Calculated properties

crystal & symmetry & system & functional & remark & result \\
\hline
rhombohedral ordered Cd$_{0.2}$Zn$_{0.8}$S$_{0.4}$Te$_{0.6}$ (11$\bar{2}$0) surface & R3m & 6.2 Å thick film & r²SCAN & - & electron affinity 3.53 eV \\
monoclinic Cs$_{3}$AgAuI & C2/c & - & HSE & - & theoretical band gap 2.09 eV \\
BaSbAs & P21/m & - & GGA-PBEsol & - & density of states within about 0.4 eV of the Fermi level 0.327 states/eV per atom \\
orthorhombic ordered Hf$_{0.5}$Ti$_{0.5}$ZrCoSi$_{2}$ & C222 & - & HSE & - & net magnetic moment 0.36 μB per atom \\
Cs2KMoBr3Cl3 & Fmm2 & - & LDA & doubtful & hole mass (harmonic mean over directions) 2.957 m_e \\
Nb$_{7}$Fe$_{6}$ mu phase & - & - & MACE-MPA-0 (machine-learned potential) & - & elastic constant C44 44.58 GPa; Poisson's ratio (Hill average) 0.368; longitudinal speed of sound in a polycrystal 5.483 km/s; transverse speed of sound in a polycrystal 2.509 km/s; elastic Debye temperature 342.7 K \\
Ni3Sb & I4/mmm & - & r²SCAN & - & density of states within about 0.2 eV of the Fermi level 0.517 states/eV per atom \\
orthorhombic CrPtPdNi & F222 & V$_{\mathrm{Ni}}^{0}$ center, cell size N$_{atoms}$ = 32 & GGA-PBEsol & - & density of states within about 0.4 eV of the Fermi level 1.060 states/eV per atom; spin polarisation near the Fermi level 0.51 %; net spin moment of the cell 0.780 μB; largest spin moment on one atom 2.424 μB \\
cubic ordered Sn$_{0.5}$Si$_{0.5}$C$_{2}$N$_{4}$ & P$\bar{4}$3m & - & r²SCAN & - & median energy of the optical transitions 6.992 eV \\
orthorhombic RhGeO$_{4}$ (100) surface & Cmmm & 12.6 Å thick film & vdW-DF3-opt1 & doubtful: it includes the strain energy of another functional's geometry & surface energy 1.17 J/m² \\
Ge3C2 & Imm2 & neutral C vacancy (site 2 of 2), 30-atom cell, Ge-rich & r²SCAN & - & formation energy 2.99 eV \\
rhombohedral ordered W$_{1.5}$Mo$_{1.5}$Al (10$\bar{1}$0) surface & R32 & 8.1 Å thick film & r²SCAN & - & density of states within about 0.2 eV of the Fermi level 0.779 states/eV per atom \\